Calculations on CH3O adsorbed on the (10-15) surface of ruthenium precovered with 1.2 dmbd per nm² (1.69 nm² cell, dmbd: 2,3-dimethylbutadiene) with rev-vdW-DF2 yield a shortest O–Ru bond length between adsorbate and surface of 2.08 Å, an intra-adsorbate C–H bond length of 1.10 Å and an intra-adsorbate C–O bond length of 1.43 Å.